First-principles data

* Ti₂InC MAX phase, at 5 GPa: PET-OMAD-S (machine-learned potential) atomic volume 14.1 Å3/atom